DFT (LDA) predicts that BaPbZr2O6 (space group Pmm2) (+3% biaxial strain in the (001) plane) (remark: doubtful) has a directional harmonic mean hole mass ⟨1/m_h*⟩⁻¹ of 1.639 m_0.
DFT-r2SCAN gives InGaO3 (space group R-3c, no. 167) (remark: doubtful) a directional harmonic mean hole mass ⟨1/m_h*⟩⁻¹ of 1.470 m_0.
DFT-PBEsol gives Ti2ZrBa3O9 (space group Amm2, no. 38) (+2% biaxial strain in the (001) plane) (remark: doubtful) a directional harmonic mean hole mass ⟨1/m_h*⟩⁻¹ of 1.392 m_0.
DFT-PBEsol gives W2ZnMgO8 (space group P2, no. 3) (+0.5% uniaxial strain along [001]) (remark: doubtful) a directional harmonic mean hole mass ⟨1/m_h*⟩⁻¹ of 2.333 m_0.